{"compound": "non-crystalline HfO₂ with 6.7 surface OH groups per square nanometer", "system": "ZrCl4 adsorbed on a full inhibitor layer of aniline (bound by aniline + OH* → C6H6N* + H2O; 4.2 per nm²), less one molecule per cell,, cell footprint 1.19 nm²", "method": "ωB97M-V//r2SCAN+rVV10", "remark": "not checked against measurements; includes a rearrangement of the surface; one patch of a glass that a learned potential made", "E_ads of the molecule (negative = bound) [eV]": -2.09}
{"compound": "clean TiN(100)", "system": "tris(cyclopentadienyl)lanthanum adsorbed on a full inhibitor layer of aniline (bound by aniline → C6H6N* + ½ H2; 4.5 per nm²), cell footprint 1.78 nm²", "method": "optB88-vdW//r2SCAN+rVV10", "remark": "not checked against measurements; its electronic state is in doubt", "E_ads of the molecule (negative = bound) [eV]": -0.99}
{"compound": "model ruthenium native oxide, disordered RuO₂ on Ru(0001), OH density 3.8 per nm²", "system": "pentakis(dimethylamido)tantalum adsorbed, cell footprint 1.57 nm²", "method": "RPBE//r2SCAN+rVV10", "remark": "not checked against measurements; its electronic state is in doubt; one patch of a glass that a learned potential made", "E_ads of the molecule (negative = bound) [eV]": 0.61}
{"compound": "bare W(110)", "system": "HfCl4 adsorbed on a full inhibitor layer of benzoic acid (bound by PhCOOH → C7H5O2* + ½ H2; 2.0 per nm²), less one molecule per cell,, 1.48 nm² cell", "method": "r2SCAN+rVV10", "remark": "not checked against measurements", "E_ads of the molecule (negative = bound) [eV]": -3.54}
{"compound": "clean (111) facet of Ir", "system": "tricarbonyl(trimethylenemethane)ruthenium adsorbed on a full inhibitor layer of aniline (bound by aniline → aniline*; 1.3 per nm²), cell footprint 1.59 nm²", "method": "optB88-vdW//r2SCAN+rVV10", "remark": "not checked against measurements", "E_ads of the molecule (negative = bound) [eV]": -0.74}
{"compound": "amorphous MoO₃ with an OH density of 4.1 nm⁻², as a model of native Mo oxide", "system": "H2 adsorbed on a full inhibitor layer of butylphosphonic acid (bound by BuPO3H2 + OH* → PC4H10O3* + H2O; 3.4 per nm²), cell footprint 1.46 nm²", "method": "r2SCAN+rVV10", "remark": "this method missed its lab check on layers' densities and losses; one patch of a glass that a learned potential made; the reference surface relaxed to a lower form", "E_ads of the molecule (negative = bound) [eV]": -0.07}
{"compound": "bare Cu(100)", "system": "MoCl5 adsorbed on a full inhibitor layer of butanethiol (bound by BuSH → C4H9S* + ½ H2; 5.9 per nm²), 1.01 nm² cell", "method": "r2SCAN+rVV10", "remark": "not checked against measurements; the adsorbed precursor is ionized, so this holds only at about one per cell", "E_ads of the molecule (negative = bound) [eV]": -1.44}
{"compound": "wurtzite CoO(0001) with 5.7 bridging OH per nm² (a model of cobalt's native oxide)", "system": "tetrakis(dimethylamido)hafnium adsorbed on a full inhibitor layer of acetylacetone (enol) (bound by Hacac + OH* → C5H7O2* + H2O; 2.8 per nm²), less one molecule per cell,, 1.40 nm² cell", "method": "r2SCAN+rVV10", "remark": "not checked against measurements; it binds more strongly between the inhibitors", "E_ads of the molecule (negative = bound) [eV]": -0.81}
{"compound": "amorphous Al2O3 with 7.2 OH per nm²", "system": "MoCl5 adsorbed on a full inhibitor layer of CF3COOH (bound by CF3COOH + OH* → C2O2F3* + H2O; 3.6 per nm²), less one molecule per cell,, 1.11 nm² cell", "method": "HSE06-D3(BJ)//r2SCAN+rVV10", "remark": "not checked against measurements; one patch of a glass that a learned potential made; the slab has a lower form", "E_ads of the molecule (negative = bound) [eV]": -1.21}
{"compound": "non-crystalline SiO₂ with 4.1 surface OH groups per square nanometer", "system": "H2O adsorbed on a full inhibitor layer of butanoic acid (bound by nPrCOOH + OH* → C4H7O2* + H2O; 3.4 per nm²), cell footprint 1.45 nm²", "method": "optB88-vdW//r2SCAN+rVV10", "remark": "r2SCAN+rVV10 missed its lab check on layers' densities and losses; one patch of a glass that a learned potential made; the slab has a lower form", "E_ads of the molecule (negative = bound) [eV]": -0.50}
{"compound": "clean (0001) facet of Ru", "system": "tricarbonyl(trimethylenemethane)ruthenium adsorbed on a full inhibitor layer of 1,2-ethanedithiol (bound by ethanedithiol → C2H5S2* + ½ H2; 3.2 per nm²), cell footprint 1.57 nm²", "method": "rev-vdW-DF2//r2SCAN+rVV10", "remark": "not checked against measurements", "E_ads of the molecule (negative = bound) [eV]": -0.35}
{"compound": "amorphous Si₃N₄ with 4.3 NH₂ and 4.3 NH per 100 Å² of surface", "system": "bis(N,N'-diisopropylacetamidinato)cobalt adsorbed, cell footprint 2.33 nm²", "method": "optB88-vdW//r2SCAN+rVV10", "remark": "not checked against measurements; one patch of a glass that a learned potential made; the slab has a lower form", "E_ads of the molecule (negative = bound) [eV]": -1.53}
{"compound": "bare Mo(110)", "system": "(cyclopentadienyl)indium adsorbed on a full inhibitor layer of butanethiol (bound by BuSH → C4H9S* + ½ H2; 5.9 per nm²), less one molecule per cell,, 1.54 nm² cell", "method": "optB88-vdW//r2SCAN+rVV10", "remark": "not checked against measurements", "E_ads of the molecule (negative = bound) [eV]": -0.46}
{"compound": "m-ZrO₂(1̄11) hydroxylated with 4.5 bridging OH nm⁻²", "system": "MoCl5 adsorbed on a full inhibitor layer of trimethoxy(propyl)silane (bound by Si(nPr)(OMe)3 + H* → SiC5H13O2* + CH4O; 2.3 per nm²), less one molecule per cell,, cell footprint 1.33 nm²", "method": "optB88-vdW//r2SCAN+rVV10", "remark": "not checked against measurements", "E_ads of the molecule (negative = bound) [eV]": -1.60}
{"compound": "clean TiC(100)", "system": "tricarbonyl(2,3-dimethylbutadiene)ruthenium adsorbed, cell footprint 1.21 nm²", "method": "RPBE//r2SCAN+rVV10", "remark": "not checked against measurements", "E_ads of the molecule (negative = bound) [eV]": 0.55}
{"compound": "Si(110), with one H on each top Si atom", "system": "Si3H8 adsorbed, 1.25 nm² cell", "method": "optB88-vdW//r2SCAN+rVV10", "remark": "not checked against measurements", "E_ads of the molecule (negative = bound) [eV]": -0.49}
{"compound": "4H-SiC(0001) slab with every top-layer silicon atom terminated by one hydrogen atom", "system": "bis(ethylbenzene)molybdenum adsorbed, cell footprint 0.98 nm²", "method": "HSE06-D3(BJ)//r2SCAN+rVV10", "remark": "not checked against measurements; a structure isn't fully relaxed; crowded by its periodic images; on the hexagonally stacked one of this polytype's two terraces", "E_ads of the molecule (negative = bound) [eV]": -0.94}